PET-OMat-S (machine-learned potential) gives CrMoP₂ [P-6m2] (P-6m2-ordered, unlike-pair fraction 6%) a total energy with respect to the P-6m2 configuration with 12% unlike-atom pairs of 2.988 meV atom⁻¹.